DFT results

compound	system	method	d(Bi–Sb) at the TS (bond formed) [Å]	d(C–Ga) at the TS (bond formed) [Å]	TS bond length of the Bi–C bond that is cleaved [Å]	lower bound on ν_imag at the transition state [1/cm]
bare GaSb(110) surface	reaction Bi(CH3)3(g) → Bi(CH3)2* + CH3* (dissociative adsorption; Bi(CH3)2 goes to the Sb atom and CH3 to the Ga atom) at two bonded surface atoms (bare Ga and bare Sb), 1.58 nm² cell	r2SCAN+rVV10	3.45	2.08	3.01	89